DFT results

According to r2SCAN, the (110) surface of Sr4Cu2Al3 [C2/m] (11.7 Å film) has a surface energy of 0.8 J/m2.
According to r2SCAN, a Ca4Rh2Zn3(001) slab [C2/m] (thickness t = 13.1 Å) has a surface energy of 0.6 J/m2.